Computed values

[HSE06] C substituting for Si near the interface of nitrided SiO2 with 4H-SiC(11-20), in 4H-SiC at 2.3 Å from interface 1, a (3C, 1N)-coordinated site (remark: one site in one model; this method missed its lab check): C-13 A_iso for the atom with the most unpaired spin in the +1 charge state = 87.4 MHz